First-principles data

1. CGeSiSn (#31), -1.5% [100] uniaxial strain: LDA DOS within ~0.2 eV of E$_F$ 0.291 states/eV per atom